Calculated properties

Na adatom on free-standing single-layer 1H-MoS2 with a 21.8° tilt boundary of 5- and 7-fold rings containing Mo-Mo bonds (adsorption geometry, 120-atom sheet under periodic boundary conditions) was studied in HSE06+rVV10 on r2SCAN+rVV10 geometries (remark: the cell has a second, opposite boundary), where its top filled electronic level, measured from the vacuum level on the side where the atom sits equals -5.47 eV and its lowest unoccupied eigenvalue aligned to the electrostatic vacuum potential on the atom's side equals -4.81 eV.

Within HSE06+rVV10 on r2SCAN+rVV10 geometries, single Cu atom on a freestanding h-BN monolayer with a tetravacancy made by removing one boron atom and its three nearest neighbours (adsorption geometry, 68-atom sheet under periodic boundary conditions) is found to have a top filled electronic level, measured from the vacuum level on the side where the atom sits of -2.95 eV and a lowest unoccupied eigenvalue aligned to the electrostatic vacuum potential on the atom's side of -2.11 eV.

Within r2SCAN+rVV10, one Ir atom on defect-free freestanding single-layer 1H-MoS2 (adsorption geometry, 81-atom sheet under periodic boundary conditions) is found to have a top filled electronic level, measured from the vacuum level on the side where the atom sits of -5.47 eV and a lowest unoccupied eigenvalue aligned to the electrostatic vacuum potential on the atom's side of -5.13 eV.

single Pb atom on a freestanding h-BN monolayer with a tetravacancy made by removing one boron atom and its three nearest neighbours (adsorption geometry, 68-atom sheet under periodic boundary conditions) was studied in HSE06+rVV10 on r2SCAN+rVV10 geometries, where its top filled electronic level, measured from the vacuum level on the side where the atom sits equals -3.90 eV and its lowest unoccupied eigenvalue aligned to the electrostatic vacuum potential on the atom's side equals -2.60 eV.

Within HSE06+rVV10 on r2SCAN+rVV10 geometries, single Ti atom on S-deficient freestanding monolayer 1T-PtS2, with a closest pair of S atoms removed from the top and bottom surfaces (adsorption geometry, 46-atom sheet under periodic boundary conditions) is found to have a top filled electronic level, measured from the vacuum level on the side where the atom sits of -6.13 eV and a lowest unoccupied eigenvalue aligned to the electrostatic vacuum potential on the atom's side of -4.40 eV.

one Ni atom on free-standing monolayer h-BN with a 21.8° tilt boundary of pentagons and heptagons, with B-B bonds (where it lands from above, in a periodic sheet of 96 atoms) was studied in r2SCAN+rVV10 (remark: the cell has a second, opposite boundary), where its top filled electronic level, measured from the vacuum level on the side where the atom sits equals -4.05 eV and its lowest unoccupied eigenvalue aligned to the electrostatic vacuum potential on the atom's side equals -2.63 eV.

Within HSE06+rVV10 on r2SCAN+rVV10 geometries, one Li atom on free-standing monolayer 1H-MoS2 with one S vacancy in the upper face, at 2% biaxial tension (where it lands from above, in a periodic sheet of 80 atoms) is found to have a top filled electronic level, measured from the vacuum level on the side where the atom sits of -5.69 eV and a lowest unoccupied eigenvalue aligned to the electrostatic vacuum potential on the atom's side of -4.46 eV.

lone yttrium atom on a free-standing one-layer 1H-MoSe2 membrane with one missing Se atom in the top face (adsorption from the upper side, 80 sheet atoms per supercell) was studied in HSE06+rVV10 on r2SCAN+rVV10 geometries, where its top filled electronic level, measured from the vacuum level on the side where the atom sits equals -4.99 eV and its lowest unoccupied eigenvalue aligned to the electrostatic vacuum potential on the atom's side equals -4.01 eV.

one Pd atom on suspended single-layer 1H-MoS2 with two adjacent S2 double vacancies, each an empty column (adsorption geometry, 77-atom sheet under periodic boundary conditions) was studied in HSE06+rVV10 on r2SCAN+rVV10 geometries, where its top filled electronic level, measured from the vacuum level on the side where the atom sits equals -6.13 eV and its lowest unoccupied eigenvalue aligned to the electrostatic vacuum potential on the atom's side equals -4.93 eV.

Within r2SCAN+rVV10, lone titanium atom on a free-standing one-layer 1H-MoSe2 membrane with one missing Se atom in the top face (adsorption from the upper side, 80 sheet atoms per supercell) is found to have a top filled electronic level, measured from the vacuum level on the side where the atom sits of -5.25 eV and a lowest unoccupied eigenvalue aligned to the electrostatic vacuum potential on the atom's side of -3.85 eV.

one Ru atom on a free-standing InSe monolayer missing one Se atom from its upper face (adsorption from the upper side, 63 sheet atoms per supercell) was studied in HSE06+rVV10 on r2SCAN+rVV10 geometries, where its top filled electronic level, measured from the vacuum level on the side where the atom sits equals -6.11 eV and its lowest unoccupied eigenvalue aligned to the electrostatic vacuum potential on the atom's side equals -4.02 eV.

Within HSE06+rVV10 on r2SCAN+rVV10 geometries, one Pt atom on free-standing pristine monolayer 1H-MoS2, at 4% biaxial tension (where it lands, in a periodic sheet of 81 atoms) is found to have a top filled electronic level, measured from the vacuum level on the side where the atom sits of -5.98 eV and a lowest unoccupied eigenvalue aligned to the electrostatic vacuum potential on the atom's side of -4.81 eV.